1. SnGe3STeSe2 in Amm2: mBEEF (remark: doubtful: it includes the strain energy of another functional's geometry) energy relative to the Pm order with 62% unlike pairs 12.29 meV/atom
2. Al3SiCP2N in P1: HSE06 energy relative to the Pm order with 62% unlike pairs 126.1 meV/atom
3. Cd2HgZnS4 in P1: LAK (remark: doubtful: it includes the strain energy of another functional's geometry) energy relative to the Pm order with 62% unlike pairs -2.552 meV/atom
4. Zn4TeSSe2 in Pm, Pm order with 46% unlike pairs: PBEsol energy relative to the Pm order with 62% unlike pairs -4.177 meV/atom